{"compound": "monoclinic HfO2", "space_group": "P21/c", "system": "S on O's site, charge -1, spin 1/2, on the O site with 3 Hf at a mean 2.08 Å, about C1 symmetry, nucleus: Hf with 7 O at 2.05 to 2.24 Å, 3.49 Å from the atom with the most spin", "method": "r2SCAN on HSE06 geometries", "net spin within the atom's Voronoi cell [electrons]": 0.016}
{"compound": "Ta", "space_group": "Im-3m", "system": "unsupported 0.7-nm-thick nanosheet with (110) faces, made, 3 atomic planes, ordered array of 6.5 N adatoms per nm² on the upper surface, at 300 K, current flow in the [001] direction", "method": "DFT-r2SCAN", "remark": "not checked against measurements", "Sharvin conductance per unit width with E_F shifted by -0.2 eV [G₀/nm]": 10.1, "Sharvin conductance per unit width with E_F shifted by -0.1 eV [G₀/nm]": 9.86, "Sharvin conductance per unit width with E_F shifted by +0.1 eV [G₀/nm]": 10.2, "Sharvin conductance per unit width with E_F shifted by +0.2 eV [G₀/nm]": 10.4}
{"compound": "Ru(0001) slab with an ordered (2×2) overlayer of O adatoms in threefold hcp positions (¼ monolayer)", "system": "S atom (bonded to H and C, and to Ru of the surface; donating an H bond to O) of intact adsorbed HexSH, at a coverage of 0.99/nm²", "method": "RPBE ΔSCF on r2SCAN+rVV10 geometries", "remark": "its lab check passed, but had no case like this", "S 2p3/2 BE (vs. E_F, one-point calibration to experiment) [eV]": 163.36}
{"compound": "bare RuAl(110)", "system": "Al atom (in C4H10AlO; bonded to O and C, and to 2 Ru of the surface) of reacted AlMe2(OiPr) (split into C4H10AlO (on Al and Ru) and CH3 (on Ru)), coverage 1.00 per nm²", "method": "r2SCAN ΔSCF on r2SCAN+rVV10 geometries", "remark": "its lab check passed, but had no case like this; other products may be lower", "Al 2p3/2 core-level shift with respect to the substrate line [eV]": 0.80, "initial-state contribution to the Al 2p3/2 core-level shift relative to the substrate peak [eV]": 0.61, "Al 2p3/2 core-level shift from the substrate line (final-state part only) [eV]": 0.19}
{"compound": "M-phase (P21/c) ZrO2 (111) film with 5 layers of metal ions and vacuum on both sides", "system": "double-sided NH3 adsorption, 3 per side per 49 Å² cell", "method": "LDA on r2SCAN+rVV10 geometries", "remark": "not checked against measurements; sensitive to the arrangement of H", "absolute value of the vacuum-level discontinuity across the film [eV]": 0.00}
{"compound": "α-cristobalite SiO2(101) with 4.9 single silanols per nm²", "system": "band of the antisymmetric Ga-C stretch of CH3 bonded to Ga (one mode per cell) at the reacting site after the step O-H* + GaMe3 → O-GaMe2* + CH4, 1.6 nm² cell", "method": "DFT-PBEsol", "remark": "the product may have lower forms", "average bond length for the stretching mode [Å]": 1.941}
{"compound": "eta-MgZn2", "space_group": "P63/mmc", "system": "geometry optimized at the r²SCAN level", "method": "r2SCAN + Boltzmann transport with a constant relaxation time", "remark": "this method missed its lab check on Hall coefficients for a constant mean free path; a component's sign depends on the scattering that is assumed", "ordinary Hall coefficient R_0 at 295 K in a weak field parallel to a (negative for electron-like carriers) [×10⁻¹⁰ m³/C]": 8.59, "low-field ordinary Hall coefficient R_H at 295 K for B ∥ c [×10⁻¹⁰ m³/C]": 3.34, "ordinary Hall coefficient R_0 in the weak-field limit at 295 K, averaged over directions (negative for electron-like carriers) [×10⁻¹⁰ m³/C]": 6.84}
{"compound": "NF3 on a distorted clean cubic TaN(100) surface", "system": "coverage 0.65 per nm², reacted: split into N (on Ta) and 3 × F (on Ta), 3 F-N bonds opened", "method": "rev-vdW-DF2", "remark": "the thin slab distorts; the surface is metastable, as it has a lower form", "minimum N-Ta distance between adsorbate N and surface Ta [Å]": 1.84}
{"compound": "clean Mo(110) surface", "system": "C atom (in CO; bonded to O, and to 3 Mo of the surface) of the adsorbed product of the step Ru(dmbd)(CO)3 → Ru(dmbd)(CO)2* + CO* (dmbd = 2,3-dimethylbutadiene), at a coverage of 0.89/nm²", "method": "r2SCAN on r2SCAN+rVV10 geometries", "remark": "the product may have lower forms", "Bader charge on C in the ground state [e]": 0.01, "final-state Bader charge of C, including the core-hole charge [e]": -0.57, "Bader electrons gained by the adsorbate upon core-hole creation (overestimates the charge transfer)": 1.11}
{"compound": "reduced-density amorphous InGaZnO4 (ρ = 4.75 g cm⁻³)", "system": "nearest metal to an H on metal at interstitial H (charge -1)", "method": "r2SCAN ΔSCF", "remark": "not checked against measurements; a learned potential made the glass; without the cell's charged background, about 0.2 eV higher per unit of positive charge; most sites include a lasting rearrangement of the glass; most sites probably have a lower form", "mean Zn 2p core-level binding-energy shift over 7 Zn sites (relative to the Zn mean in the defect-free film) [eV]": -0.21, "Zn 2p BE shift vs. the defect-free film's Zn mean (lowest of 7 Zn sites) [eV]": -0.62, "Zn 2p chemical shift with respect to the average Zn 2p binding energy in the defect-free film, highest of 7 sites where that atom is zinc [eV]": 0.69}
{"compound": "H-terminated Si0.5Ge0.5(001)-(2×1) at the in-plane lattice parameter of Si (−2.0% strain)", "system": "reaction H* + H* → H2(g) (recombinative desorption) at the two atoms of one dimer (Si-H and Si-H), surface supercell of 2.36 nm²", "method": "RPBE//r2SCAN+rVV10", "remark": "r2SCAN+rVV10 missed its lab check on barriers; one random arrangement of the alloy", "activation energy barrier (E_a) [eV]": 2.49, "reverse barrier from the adsorbed products [eV]": 0.74}
{"compound": "GaAs", "system": "nearest-neighbor V_Ga–N_As pair, charge -1, spin 1, about Cs symmetry, nucleus: As with 4 Ga at 2.45 to 2.47 Å, 4.06 Å from the atom with the most spin, mean of 2 alike", "method": "PBEsol on HSE06 geometries", "remark": "the isotropic part lacks core polarization; in a test radical the isotropic part was over 25% off the all-electron value", "⁷⁵As isotropic hyperfine coupling constant a_iso [MHz]": 6.69, "axial component T of the As-75 hyperfine tensor (A∥ = a_iso + 2T) [MHz]": 7.32}
{"compound": "silicon nitride wet-etch step in which water, aided by H3PO4, cleaves the Si-N bond of the model cluster Si(NH2)F2-N(SiH3)2 in aqueous solution", "system": "explicit solvation by 3 further H2O, 1 mol dm⁻³ etchant, by an associative mechanism", "method": "ωB97M-V/SMD//B3LYP-D4", "remark": "this method missed its lab check", "free energy of the pre-reaction complex with respect to the isolated reactants at 25 °C [kJ/mol]": 42.2, "ΔG for forming the first intermediate, an adduct, from the separate reactants at 25 °C [kJ/mol]": 11.6, "ΔG(IM2) relative to isolated reactants (adduct, T = 25 °C) [kJ/mol]": -15.7, "ΔG(isolated reactants → TS3) at 25 °C with the Si-O bond forming in TS3 [kJ/mol]": -0.9, "Gibbs energy of the third reaction intermediate (adduct) minus the summed Gibbs energies of the individual reactants at 25 °C [kJ/mol]": -29.3, "ΔG(TS4) vs. separated reactants (Si-O breaks, H transfer, 25 °C) [kJ/mol]": -0.9}
{"compound": "breaking of the Si-O bond in a cluster model of SiO2, SiF3-OSiH3, on reaction with HF in the aqueous phase", "system": "explicit solvation by 3 further H2O, 1 mol dm⁻³ etchant, by an associative mechanism", "method": "ωB97M-V/C-PCM//B3LYP-D4", "remark": "this method missed its lab check; the change with temperature is unreliable", "log10 of the pseudo-first-order Eyring rate constant per bond in s⁻¹ at 80 °C and 1 mol/L etchant": 4.9}
{"compound": "amorphous Ga-Zn-O with Ga:Zn = 2:1", "system": "O atom (bonded to 3 Ga at 1.89 to 1.96 Å), quenched, defect-free, sample ID 2", "method": "LAK on r2SCAN geometries", "remark": "such values missed their lab check; a learned potential made the glass", "oxygen-17 quadrupolar coupling C_Q [MHz]": 4.16}
{"compound": "gamma-InSe", "space_group": "R3m", "system": "point defect Br_Se, site 3a, first shell 3 × In at 2.65 Å on average, μ_i = μ_i(elemental)", "method": "r2SCAN+rVV10 with HSE06 band edges", "remark": "not checked against measurements", "ΔH_f (E_F = E_VBM + E_g/2) [eV]": 0.39, "most stable charge state with the Fermi level at midgap [e]": 1}